DFT results

According to r2SCAN, BaPdO3 [Pm-3m, no. 221] has a calculated energy gap of 0.00 eV.
At the r2SCAN level, Ti3VC4 [Pm-3m, no. 221] shows a calculated energy gap of 0.00 eV.